{"formula": "4H diamond (C)", "sg": "P6₃/mmc", "measured": "C (phase not stated): band gap = 5.4 eV", "xc": "RPBE", "calculated band gap [eV]": 4.49}
{"formula": "Zn4S3Se", "sg": "P3m1", "xc": "HSE06@PBE", "calculated band gap [eV]": 2.74}